Simulation summary

| Crystal | System | Functional | Remark | avg. F bond length (F CN = 3, positive polar face) [angstrom] | Mean Bader charge qB of μ_3-F at the surface on the positive side of the polarization [e] | avg. O bond length (O CN = 4, positive polar face) [angstrom] | Mean Bader charge qB of μ_4-O at the surface on the positive side of the polarization [e] |
|---|---|---|---|---|---|---|---|
| a free-standing (0001) film of 3 cation layers cut from wurtzite (P63mc) ZnO | 2×2 cell, with 2 × (F⁻ added on the positive face and H⁺ added on the negative face) per 36 Å² cell | r2SCAN+rVV10 | not checked against measurements | 2.14 | -0.77 | 1.98 | -1.25 |